We ran PBE on the (001) face of clinopyroxene magnesium metagermanate (thickness t = 5.1 Å) and found that its surface energy is 1.04 J/m².
When the (101) face of reidite (zirconium silicate) (space group I4₁/a) (thickness t = 12.9 Å) is calculated with PBEsol, the surface energy is 1.64 J/m².
We ran PBEsol on the (11-20) surface of Ga5PAs4 (space group R3m) (6.0 Å film) and found that its surface energy is 0.76 J/m².
We ran PET-MAD-S 1.6 (machine-learned potential) on the (100) face of PbFCl-type BaFI (thickness t = 9.2 Å) and found that its surface energy is 0.39 J/m².